Crystal & Space group & Case & Functional & Remark & Surface energy per unit area [J/m^2] \\
\hline
MgCuAl2 & Cmcm & (001) surface, 3.5 Å film & PET-MAD-S 1.6 (machine-learned potential) & - & 1.61 \\
C$_{2}$NNbZr$_{2}$ (10-10) surface & P-3m1 & 11.2 Å thick layer & PET-OMAD-S (machine-learned potential) & - & 3.53 \\
TaV & Cmmm & (100) surface, 9.6 Å film & MACE-MPA-0 (machine-learned potential) & - & 2.51 \\
LaNi$_{2}$SiSn (100) surface & I4mm & 4.3 Å thick layer & MACE-MPA-0 (machine-learned potential) & - & 1.06 \\
Al$_{2}$CoNi (110) surface & P4/mmm & 4.1 Å thick layer & PBEsol & doubtful: it includes the strain energy of another functional's geometry & 2.30 \\
quaternary Heusler CoFeSiV (110) surface & - & 4.0 Å thick layer & SevenNet-0 (machine-learned potential) & - & 2.07 \\
CNb$_{2}$ (11-20) surface & P-3m1 & 7.8 Å thick layer & PBEsol & - & 3.26 \\
MoP$_{2}$ (010) surface & Cmc2$_{1}$ & 22.3 Å thick layer & PBEsol & - & 1.58 \\
C54 TiSi2 & Fddd & (010) surface, 4.1 Å film & MACE-MPA-0 (machine-learned potential) & - & 1.99 \\
CHfNZr (11-20) surface & R3m & 8.1 Å thick layer & PBEsol & - & 3.34 \\
GeSnO4 & P21/c & (001) surface, 10.3 Å film & PBE & - & 1.20 \\
beta-AgAlO$_{2}$ (010) surface & - & 10.3 Å thick layer & r2SCAN & - & 1.58 \\